interface between PtGe$_2$ and InGaAs$_2$ (001) by r2SCAN with HSE06 band edges (remark: this method failed a lab check: a barrier's change between two contacts on one III–V crystal; this method failed a lab check: a barrier's change between two nitrides or other such compounds on Si or Ge) → Schottky barrier height for electrons -0.0344 eV, Schottky barrier height for holes 0.553 eV
Au (111) contact to InF$_3$ (01$\bar{1}$2), coincidence cell 2 by r2SCAN+rVV10 with HSE06 band edges (remark: this method failed a lab check: a barrier's change between two metals on one substrate) → Schottky barrier height for electrons 1.58 eV, Schottky barrier height for holes 4.85 eV
In (001) contact to BaBr$_2$ (100) by r2SCAN+rVV10 with HSE06 band edges (remark: this method failed a lab check: a barrier's change between two metals on one substrate) → Schottky barrier height for electrons 1.81 eV, Schottky barrier height for holes 3.39 eV
Re (0001) in contact with SnO$_2$ (110) by r2SCAN+rVV10 with HSE06 band edges → Schottky barrier height for electrons -0.143 eV